Computed values

compound	space group	functional	mean atomic volume [Å3/atom]
Zr3Si	P42/n, tetragonal	r²SCAN	20.6